DFT results

one additional C atom incorporated in an amorphous W2C matrix, mean across simulation boxes, uncorrected for zero-point motion by DFT-r2SCAN (remark: not checked against measurements; a learned potential made the glass) → solution energy at the most stable site per atom, relative to diamond -0.16 eV